{"compound": "LiAg5Sb2O8", "space_group": "P-4", "method": "MACE-MPA-0 (machine-learned potential)", "highest zone-centre vibration of the computed cell [cm⁻¹]": 633.0}
{"compound": "CaMgTe₂", "space_group": "P4/mmm, no. 123", "method": "r2SCAN", "highest zone-centre vibration of the computed cell [cm⁻¹]": 205.7, "energy of mixing from CaTe and MgTe in the Fm-3m structure [meV/atom]": 55.04}